DFT results

formula & system & theory & remark & electron affinity (from the bulk band edge, polarization's positive face) [eV] & electron affinity (from the bulk band edge, polarization's negative face) [eV] \\
\hline
a free-standing (001) film of 12 cation layers cut from polar orthorhombic (Pca21) HfO2 & polar axis c, with 2 H2O taken up on each face and 1 × (H⁺ taken off on the positive face and H⁺ added on the negative face) per 26 Å² cell & r2SCAN+rVV10 & not checked against measurements; sensitive to the arrangement of H; the k-mesh can miss a band edge & 1.34 & 0.03 \\